Computed values

## AcGaO$_{3}$ (space group R$\bar{3}$c, No. 167)
DFT-r2SCAN results
mass density: 9.30 g/cc
E$_{hull}$ (compound itself excluded from the hull): -46 meV atom⁻¹
cohesion energy: 5.94 eV atom⁻¹

## Ba$_{3}$Y$_{4}$O$_{9}$ (space group R32, No. 155)
r²SCAN+rVV10 results
mass density: 5.60 g/cc
E$_{hull}$ (compound itself excluded from the hull): 31 meV atom⁻¹
cohesion energy: 6.62 eV atom⁻¹

## pilsenite (Bi$_{4}$Te$_{3}$) (space group R$\bar{3}$m, No. 166)
r²SCAN+D4 results
mass density: 8.27 g/cc
E$_{hull}$ (compound itself excluded from the hull): -6 meV atom⁻¹
density of states at the Fermi energy: 0.02 per eV per atom
experiment: density = 8.45 g/cm³ (pilsenite)

## TiNiPt$_{6}$ (space group P4/mmm, No. 123)
DFT-r2SCAN results
mass density: 18.04 g/cc
E$_{hull}$ (compound itself excluded from the hull): -9 meV atom⁻¹
cohesion energy: 5.97 eV atom⁻¹
density of states at the Fermi energy: 0.84 per eV per atom

## CaFeB (space group P4/nmm, No. 129)
r²SCAN+rVV10 results
mass density: 3.37 g/cc
E$_{hull}$ (compound itself excluded from the hull): 88 meV atom⁻¹
cohesion energy: 4.62 eV atom⁻¹
density of states at the Fermi energy: 0.57 per eV per atom

## Sb$_{2}$SiTe$_{4}$ (space group R$\bar{3}$m, No. 166)
r²SCAN+rVV10 results
mass density: 6.12 g/cc
E$_{hull}$ (compound itself excluded from the hull): 110 meV atom⁻¹
cohesion energy: 2.94 eV atom⁻¹

## wurtzite-derived beryllium silicon nitride
DFT-r2SCAN results
mass density: 3.24 g/cc
E$_{hull}$ (compound itself excluded from the hull): -143 meV atom⁻¹
cohesion energy: 5.91 eV atom⁻¹
experiment: density = 3.24 g/cm³ (298 K, X-ray)

## SrPb$_{3}$S$_{4}$ (space group Pm$\bar{3}$m, No. 221)
r²SCAN+rVV10 results
mass density: 6.56 g/cc
E$_{hull}$ (compound itself excluded from the hull): -3 meV atom⁻¹
cohesion energy: 4.06 eV atom⁻¹

## Mn$_{4}$FeGe$_{3}$ (space group P$\bar{3}$1m, No. 162)
DFT-r2SCAN results
mass density: 7.39 g/cc
E$_{hull}$ (compound itself excluded from the hull): -6 meV atom⁻¹
cohesion energy: 3.83 eV atom⁻¹
density of states at the Fermi energy: 0.38 per eV per atom

## MnV$_{2}$O$_{5}$ (space group Cmcm, No. 63)
r²SCAN+U results
mass density: 4.30 g/cc
E$_{hull}$ (compound itself excluded from the hull): 24 meV atom⁻¹

## Fe$_{8}$O$_{9}$ (space group P$\bar{1}$, No. 2)
r²SCAN+U results
mass density: 5.47 g/cc
E$_{hull}$ (compound itself excluded from the hull): 46 meV atom⁻¹

## Ti5TaCo4 (space group P4/mmm)
DFT-r2SCAN results
mass density: 7.68 g/cc
E$_{hull}$ (compound itself excluded from the hull): 17 meV atom⁻¹
cohesion energy: 5.34 eV atom⁻¹
density of states at the Fermi energy: 0.68 per eV per atom

## cubic germanium monoselenide
DFT-r2SCAN results
mass density: 5.68 g/cc
E$_{hull}$ (compound itself excluded from the hull): 99 meV atom⁻¹
cohesion energy: 3.34 eV atom⁻¹
experiment: GeSe (Pnma): cohesive energy = 642 kJ/mol (heats of formation); GeSe (orthorhombic, Pnma): density = 5.6 g/cm³ (298 K)

## selenium (space group R$\bar{3}$, No. 148)
r²SCAN+rVV10 results
mass density: 4.82 g/cc
E$_{hull}$ (compound itself excluded from the hull): 24 meV atom⁻¹
cohesion energy: 2.68 eV atom⁻¹
experiment: density = 4.71 g/cm³ (rhombohedral Se6 (cyclohexaselenium), 293 K, X-ray density, X-ray diffraction); Se (P3121): cohesive energy = 227.1 kJ/mol, or 2.354 eV per atom (atomisation enthalpy at 298 K)

## Sc$_{2}$Cr$_{2}$TiO$_{8}$ (space group C2/m, No. 12)
DFT-r2SCAN results
mass density: 4.36 g/cc
cohesion energy: 6.43 eV atom⁻¹

## ScMnSn2 (space group Pbam)
DFT-r2SCAN results
mass density: 6.67 g/cc
E$_{hull}$ (compound itself excluded from the hull): -14 meV atom⁻¹
cohesion energy: 3.83 eV atom⁻¹
density of states at the Fermi energy: 0.50 per eV per atom

## dimolybdenum trisulfide (space group P2$_{1}$/m, No. 11)
DFT-r2SCAN results
mass density: 5.73 g/cc
E$_{hull}$ (compound itself excluded from the hull): 63 meV atom⁻¹
cohesion energy: 4.84 eV atom⁻¹
density of states at the Fermi energy: 0.33 per eV per atom
experiment: density = 5.806 g/cm³ (monoclinic, calculated from unit cell, X-ray)

## K$_{2}$NaCl$_{3}$ (space group P$\bar{3}$m1, No. 164)
r²SCAN+rVV10 results
mass density: 2.11 g/cc
E$_{hull}$ (compound itself excluded from the hull): 16 meV atom⁻¹
cohesion energy: 3.38 eV atom⁻¹

## potassium hexafluorogallate (space group Fm$\bar{3}$m, No. 225)
r²SCAN+rVV10 results
mass density: 3.10 g/cc
E$_{hull}$ (compound itself excluded from the hull): 29 meV atom⁻¹
cohesion energy: 4.16 eV atom⁻¹

## HfZn$_{2}$Sn (space group P4/mmm, No. 123)
DFT-r2SCAN results
mass density: 9.99 g/cc
E$_{hull}$ (compound itself excluded from the hull): 13 meV atom⁻¹
cohesion energy: 3.36 eV atom⁻¹
density of states at the Fermi energy: 0.30 per eV per atom

## Ca$_{2}$ZnMn$_{3}$Sn$_{2}$O$_{12}$ (space group P4$_{2}$/n, No. 86)
r²SCAN+U results
mass density: 5.65 g/cc

## Ti$_{2}$VIn (space group P4/mmm, No. 123)
DFT-r2SCAN results
mass density: 6.24 g/cc
E$_{hull}$ (compound itself excluded from the hull): -21 meV atom⁻¹
cohesion energy: 4.30 eV atom⁻¹
density of states at the Fermi energy: 0.67 per eV per atom

## K$_{2}$SiAs$_{2}$ (space group Ibam, No. 72)
DFT-r2SCAN results
mass density: 2.87 g/cc
E$_{hull}$ (compound itself excluded from the hull): -90 meV atom⁻¹
cohesion energy: 3.01 eV atom⁻¹

## FeB-type thorium monosilicide
DFT-r2SCAN results
mass density: 8.86 g/cc
E$_{hull}$ (compound itself excluded from the hull): -29 meV atom⁻¹
cohesion energy: 6.02 eV atom⁻¹
density of states at the Fermi energy: 0.55 per eV per atom
experiment: density = 9.03 g/cm³ (B27, calculated from lattice constants, X-ray)